Calculated properties

GGA-PBE run on Li2CuAlAs2 (R3m, No. 160), (11-20) surface plane, 4.1 Å thin film (remark: doubtful: it includes the strain energy of another functional's geometry) finished: surface energy = 0.50 J/m²
PET-OMat-S (machine-learned potential) run on ordered Al0.75Ga0.25N (P-43m, No. 215) finished: transverse speed of sound in a polycrystal = 5.516 km/s, elastic Debye temperature = 820.3 K